Computed values

Compound  Space group  Theory  Remark  E_mix (ref. LiOH and LiSH, both Ama2) [meV/atom]
monoclinic Li4S3OH4  Pm  LDA  doubtful: it includes the strain energy of another functional's geometry  20.66